Computed values

| Crystal | Symmetry | Case | Functional | Density of states within about 0.2 eV of the Fermi level [states/eV per atom] |
|---|---|---|---|---|
| Mo2AuC | P63/mmc | on the lattice of Nb2AuC | DFT (PBEsol) | 0.692 |